Simulation summary

RPA@r2SCAN predicts that Zr3TeSe2 [R32] has an energy of mixing from ZrTe and ZrSe in the P-6m2 structure of 49.84 meV/atom.